ωB97M-V/SMD//B3LYP-D4 predicts that the oxidation of the Ge–Si bond in Ge(OSiH$_{3}$)$_{3}$-SiH$_{3}$ (a cluster model of SiGe beneath its native oxide) by HO$_{2}$⁻ in aqueous solution (3 additional explicit water molecules, 1 M etchant, stepwise oxidation) (remark: this method missed its lab check; the change with temperature is unreliable; another path, with a much lower barrier, may be taken instead; ωB97M-V's barriers for Ge and SiGe are far above those from measured etch rates) has a Gibbs energy of activation at 80 °C taken as the largest increase from the reactants or any preceding minimum on or off the reaction path of 64.7 kJ/mol and a log10 k (Eyring, per bond, k in s⁻¹, 80 °C, 1 M etchant) of 3.3. ωB97M-V/SMD//B3LYP-D4 gives water attack on cluster-modeled HfO$_{2}$ (Hf(OH)$_{3}$-OHf(OH)$_{3}$) with Hf-O bond rupture in aqueous solution (hydrolyzed in pure water, 6 more waters included explicitly) (remark: this method missed its lab check; the change with temperature is unreliable; the metal has fewer neighbors than in many solids, so may react far more easily than its film; the metal may hold too few waters; ωB97M-V's barriers on metals are below measured ones; forms with a further bridge, which can be much lower, were left out) a ΔG‡(80 °C, largest rise from reactants or any earlier minimum) of 50.0 kJ/mol, a log10 of the Eyring rate constant per bond (s⁻¹) in pure water at 80 °C of 5.5, a ΔG‡(160 °C, largest rise from reactants or any earlier minimum) of 50.6 kJ/mol and a log10 of the Eyring rate constant per bond (s⁻¹) in pure water at 160 °C of 6.8.